Simulation summary

Within ωB97X-D3(BJ), gaseous MnCp(CO)(PF3) (name: carbonyl(cyclopentadienyl)(trifluorophosphine)manganese) (remark: a ground state's spin is unsure) is found to have a net Hirshfeld charge on the Mn atom of 0.01 e, a Hirshfeld charge on the Cp ligand of 0.01 e, a Hirshfeld fragment charge of CO of -0.02 e, a Hirshfeld charge of the trifluorophosphine ligand of 0.00 e, an unpaired spin population on manganese from Hirshfeld analysis of 1.83 and a Hirshfeld ρ$_{spin}$(Cp) of 0.05.